Calculated properties

Ni3Co3Si4 (No. 25), Au_Ni (next to 2 Co, 3 Ni and 6 Si), 1 out of 12 by PBEsol -> DOS near EF (about ±0.4 eV) 0.774 states/eV per atom, electron spin polarization in an energy window around EF -4.75 %, net spin magnetic moment per cell 1.3 μ_B, maximum atom-resolved spin moment 0.373 μ_B
Sn2AlY (No. 123), neutral V_Sn, 32-atom simulation cell by AM05 -> DOS near EF (about ±0.4 eV) 0.483 states/eV per atom
InRh4Mg5 (No. 123) by PBEsol (remark: without LO-TO splitting) -> highest Γ-point phonon frequency 337 1/cm
LaBrI2, S_Br in a sheet, 1 out of 8 by PBEsol -> electron affinity 5.92 eV